{"compound": "PbSiGe2", "space_group": "P3m1", "system": "+0.75% biaxial strain in the (0001) plane", "method": "DFT-PBE", "lattice constant a [Å]": 4.230, "lattice constant c [Å]": 7.063, "density [g/cm³]": 5.773, "mean distance to the nearest neighbour [Å]": 2.524, "shortest distance from Pb to its first shell of neighbours [Å]": 2.693, "longest distance from Pb to its first shell of neighbours [Å]": 2.785}
{"compound": "ScVC2", "space_group": "R-3m", "system": "+0.75% biaxial strain in the (0001) plane", "method": "DFT-PBE", "strain normal to the (0001) plane [%]": -0.500}
{"compound": "rock-salt RbCl", "method": "PBE+SOC", "computed band gap [eV]": 4.92, "expt.": "band gap = 8.2 eV (NaCl type)"}
{"compound": "RbAu3Se2", "space_group": "#164", "system": "+1.2% (0001) biaxial strain", "method": "HSE06@PBE", "computed band gap [eV]": 1.81}